Calculated properties

Formula  Symmetry  Functional  Result
triclinic C12H20Cl2PdS2  P-1  r2SCAN+rVV10  nearest-neighbour bond length d(C–H) 1.08 Å; nearest-neighbour bond length d(C–S) 1.84 Å; nearest-neighbour bond length d(Pd–S) 2.30 Å; nearest-neighbour bond length d(Pd–Cl) 2.32 Å
NaGdCu6O8  Pm-3  r2SCAN+U  nearest-neighbour bond length d(Cu–O) 1.97 Å; nearest-neighbour bond length d(Gd–O) 2.38 Å; nearest-neighbour bond length d(Na–O) 2.44 Å
trigonal RbGaSbH  P3m1  r2SCAN+rVV10  nearest-neighbour bond length d(Ga–H) 1.62 Å; nearest-neighbour bond length d(Ga–Sb) 2.68 Å; nearest-neighbour bond length d(Rb–H) 2.70 Å
Ti3MnPd2Al3  P-62m  r2SCAN  nearest-neighbour bond length d(Ti–Mn) 2.40 Å; nearest-neighbour bond length d(Pd–Al) 2.72 Å
monoclinic Cm(SO4)Cl  P21/c  r2SCAN  nearest-neighbour bond length d(S–O) 1.46 Å; minimum Cm–O interatomic distance 2.38 Å; minimum Cm–Cl interatomic distance 2.86 Å
orthorhombic BaPtSb2  Cmcm  r2SCAN+rVV10  nearest-neighbour bond length d(Pt–Sb) 2.68 Å; nearest-neighbour bond length d(Ba–Sb) 3.57 Å
Sc3Cu4Ga2  C2/m  r2SCAN  nearest-neighbour bond length d(Cu–Ga) 2.43 Å; nearest-neighbour bond length d(Sc–Cu) 2.75 Å
orthorhombic RbZn2SbH2  Cmcm  r2SCAN  nearest-neighbour bond length d(Zn–H) 1.75 Å; nearest-neighbour bond length d(Zn–Sb) 2.71 Å; nearest-neighbour bond length d(Rb–H) 3.29 Å